orthorhombic CrPrSe3 [Pnma, no. 62]; PBE; formation energy -1.50 eV/atom